a 3-atom Fe cluster on bare rutile TiO2(110) (lowest heaped or upright form) was studied in r2SCAN+rVV10 (remark: depends on the slab's thickness), where its minimum intra-cluster Fe-Fe bond length equals 2.28 Å, its minimum distance to surface O atoms equals 1.99 Å, its overall charge state of the cluster from Bader charge analysis equals 1.31 e, its sum of the Hirshfeld spin moments of the cluster atoms equals 9.4 Bohr magnetons and its adhesion energy from a single-point free-cluster reference at the supported geometry (positive if bound) equals 4.77 eV.